Simulation summary

Calculations on the reaction Ir(CH2CHCH2)2* → Ir(CH2CHCH2)* + CH2CHCH2* on Ir(100) with harmonic transition-state theory on RPBE//rev-vdW-DF2 (remark: close to its periodic image, so may depend on the cell's size; an earlier saddle may be higher) yield a 200 °C forward rate constant, log10(k/s⁻¹) of 8.3, a 300 °C forward rate constant, log10(k/s⁻¹) of 9.0, a 400 °C forward rate constant, log10(k/s⁻¹) of 9.5 and a log10 of the reverse rate constant in s⁻¹ at 300 °C, per site at unit coverages of 6.9. With harmonic transition-state theory on optB88-vdW//rev-vdW-DF2, we obtain for the reaction Al(iPr-amd)(CH3)2* → Al(iPr-amd)(CH3)* + CH3* on Al-terminated NiAl(100) (iPr-amd: N,N'-diisopropylacetamidinate) (remark: the same calculation in rev-vdW-DF2 missed its lab check on barriers) a 200 °C forward rate constant, log10(k/s⁻¹) of 8.6, a 300 °C forward rate constant, log10(k/s⁻¹) of 9.3, a 400 °C forward rate constant, log10(k/s⁻¹) of 9.9, a log10 of the reverse rate constant in s⁻¹ at 300 °C, per site at unit coverages of 0.3 and a reactive sticking coefficient at 300 °C (log10) of 0.0. With harmonic transition-state theory on rev-vdW-DF2, we obtain for the reaction AlH(hfac)* → Al(hfac)* + H* on Al/Cu-terminated η2-CuAl(001) (axes b < c < a) (hfac: hexafluoroacetylacetonate) (remark: this method missed its lab check on barriers) a 200 °C forward rate constant, log10(k/s⁻¹) of 1.6, a 300 °C forward rate constant, log10(k/s⁻¹) of 3.7, a 400 °C forward rate constant, log10(k/s⁻¹) of 5.2 and a log10 of the reverse rate constant in s⁻¹ at 300 °C, per site at unit coverages of 8.0. With harmonic transition-state theory on RPBE//rev-vdW-DF2, we obtain for the reaction MoCp(CO)* → Mo(CO)* + (Cp)* on Mo(111) (remark: an adsorbate's ring lies on the surface, and has nearly left its metal) a 200 °C forward rate constant, log10(k/s⁻¹) of 4.4, a 300 °C forward rate constant, log10(k/s⁻¹) of 5.9 and a 400 °C forward rate constant, log10(k/s⁻¹) of 6.9. Calculations on the reaction Al(MeCp)I2* → AlI2* + (MeCp)* on Al-terminated D023-ZrAl3(110) with harmonic transition-state theory on optB88-vdW//rev-vdW-DF2 (remark: the same calculation in rev-vdW-DF2 missed its lab check on barriers) yield a 200 °C forward rate constant, log10(k/s⁻¹) of 10.9, a 300 °C forward rate constant, log10(k/s⁻¹) of 11.2, a 400 °C forward rate constant, log10(k/s⁻¹) of 11.5, a log10 of the reverse rate constant in s⁻¹ at 300 °C, per site at unit coverages of 9.4 and a reactive sticking coefficient at 300 °C (log10) of 0.0. Calculations on the reaction chd* → cyclo[CH2CHCHCHCHCH]* + H* on Ru(0001) precovered with 11.8 H per nm² (1.02 nm² cell, chd: 1,3-cyclohexadiene) with harmonic transition-state theory on r²SCAN+rVV10//rev-vdW-DF2 (remark: the same calculation in rev-vdW-DF2 missed its lab check on clean surfaces' barriers; may be too fast, as any rise to the separated fragments isn't counted) yield a 200 °C forward rate constant, log10(k/s⁻¹) of 11.7, a 300 °C forward rate constant, log10(k/s⁻¹) of 11.9 and a 400 °C forward rate constant, log10(k/s⁻¹) of 12.1. With harmonic transition-state theory on rev-vdW-DF2, we obtain for the reaction SiClI3* → SiI3* + Cl* on Si-terminated Mo5Si3(110) (remark: this method missed its lab check on barriers) a 200 °C forward rate constant, log10(k/s⁻¹) of 7.0, a 300 °C forward rate constant, log10(k/s⁻¹) of 8.0, a 400 °C forward rate constant, log10(k/s⁻¹) of 8.8, a log10 of the reverse rate constant in s⁻¹ at 300 °C, per site at unit coverages of 4.9 and a reactive sticking coefficient at 300 °C (log10) of 0.0. With harmonic transition-state theory on rev-vdW-DF2, we obtain for the reaction CH3CH2I* → CH3CHI* + H* on Rh(111) precovered with 5.0 I per nm² (1.01 nm² cell) (remark: this method missed its lab check on clean surfaces' barriers) a 200 °C forward rate constant, log10(k/s⁻¹) of 3.0, a 300 °C forward rate constant, log10(k/s⁻¹) of 4.6, a 400 °C forward rate constant, log10(k/s⁻¹) of 5.8, a log10 of the reverse rate constant in s⁻¹ at 300 °C, per site at unit coverages of 6.8 and a log10(s_r) at 300 °C, with s_r the reactive sticking coefficient without blocking by the layer of -7.6. With harmonic transition-state theory on optB88-vdW//rev-vdW-DF2, we obtain for the decomposition of surface-bound CH3CCHCCH to surface-bound CH3CCHC and CH on aluminum-terminated Ni2Al3(10-11) (remark: the same calculation in rev-vdW-DF2 missed its lab check on barriers) a 200 °C forward rate constant, log10(k/s⁻¹) of -1.3, a 300 °C forward rate constant, log10(k/s⁻¹) of 1.3, a 400 °C forward rate constant, log10(k/s⁻¹) of 3.1 and a log10 of the reverse rate constant in s⁻¹ at 300 °C, per site at unit coverages of -8.0. Calculations on the reaction Al(Me-amd)(CH3)2* → Al(Me-amd)(CH3)* + CH3* on Al/Cu-terminated θ-CuAl2(101) (Me-amd: N,N'-dimethylacetamidinate) with harmonic transition-state theory on optB88-vdW//rev-vdW-DF2 (remark: the same calculation in rev-vdW-DF2 missed its lab check on barriers) yield a 200 °C forward rate constant, log10(k/s⁻¹) of 9.5, a 300 °C forward rate constant, log10(k/s⁻¹) of 10.0, a 400 °C forward rate constant, log10(k/s⁻¹) of 10.4, a log10 of the reverse rate constant in s⁻¹ at 300 °C, per site at unit coverages of 7.9 and a reactive sticking coefficient at 300 °C (log10) of 0.0. Calculations on the reaction cyclo[CCCCCHCH]* → CCCHCHCC* on Si/Ti-terminated Ti5Si3(0001) with harmonic transition-state theory on optB88-vdW//rev-vdW-DF2 (remark: the same calculation in rev-vdW-DF2 missed its lab check on barriers; the program warned about an electronic state) yield a 200 °C forward rate constant, log10(k/s⁻¹) of 3.7, a 300 °C forward rate constant, log10(k/s⁻¹) of 5.5, a 400 °C forward rate constant, log10(k/s⁻¹) of 6.8 and a log10 of the reverse rate constant in s⁻¹ at 300 °C of 0.2. Calculations on dissociation of adsorbed SiH3CH3 into SiH2CH3* and H* on Si-terminated MoSi2(112) (tetragonal phase) bearing 4.0 PF3 per nm² (cell cross-section 1.24 nm^2) with harmonic transition-state theory on RPBE//rev-vdW-DF2 (remark: the surface itself rearranges; the layer rearranges into a lower form than its reference; the layer has a lower arrangement that the search missed; counts from the reactant's rearranged layer; the top may be too high, as its layer is in a higher form than the reactant's; the search may have missed a lower arrangement of the layer; only an estimate, as no saddle converged; the reactant is unbound in this method, so this means little) yield a 200 °C forward rate constant, log10(k/s⁻¹) of 0.3, a 300 °C forward rate constant, log10(k/s⁻¹) of 2.4 and a 400 °C forward rate constant, log10(k/s⁻¹) of 3.8.